## B4 MgO
GGA-PBEsol results
computed E_g^dir: 3.367 eV
measured: MgO (magnesia, Fm-3m): band gap = 7.8 eV

## BiNbLi₂O₆ (R3)
GGA-PBE results
effective mass of electrons: 0.65 m_0

## CdZn2In2O6 (R3m)
GGA-PBEsol results
harmonic mean of the directional hole effective masses: 1.565 m_0

## ordered Na₀.₅Li₂.₅As (P3m1)
PET-OMat-S+D3(BJ) (machine-learned potential) results
C44: 22.84 GPa
ν (Hill average): 0.174
polycrystalline P-wave velocity: 5.411 km/s
isotropic aggregate V_S: 3.401 km/s
Debye temperature derived from elastic moduli: 439.7 K

## ordered Zr₀.₂₅Ti₀.₇₅O₂ (P-4m2)
GGA-PBE results
cell volume per atom: 12.4 Å³/atom

## NbSeTe (P3m1), +2.25% biaxial strain in the (0001) plane, other dimensions held
optB86b-vdW results
computed energy band gap: 0.00 eV

## wurtzite InSb (P6₃mc), +2.4% uniaxial strain along [1-100]
PBE+D3 results
energy relative to the unstrained structure: 3.366 meV atom⁻¹
uniaxial stress (+ tensile, − compressive): 1.287 GPa

## AlInO₃ (R3c)
GGA-PBEsol results
cell volume per atom: 10.2 Å³/atom

## NaReO4 (I41/amd)
vdW-DF results
formation energy per atom: -2.09 eV atom⁻¹
measured: NaReO4 (I41/a): formation enthalpy = -1043.5 kJ/mol, or -1.8025 eV/atom

## Mg₂Mn₆CN (P4/mmm)
revPBE results
remark: doubtful: it includes the strain energy of another functional's geometry
formation energy per atom: -0.07 eV atom⁻¹

## AlBN2 (P3m1), -2% uniaxial strain along [11-20]
GW (G₀W₀@PBE) results
computed E_g^dir: 6.547 eV

## CuNb₂ (P4/mmm), on the lattice of Ga2Cu
GGA-PBEsol results
C13: 204.5 GPa
C33: 280.1 GPa
C44: 32.11 GPa
ν (Hill average): 0.415
polycrystalline P-wave velocity: 5.675 km/s
isotropic aggregate V_S: 2.158 km/s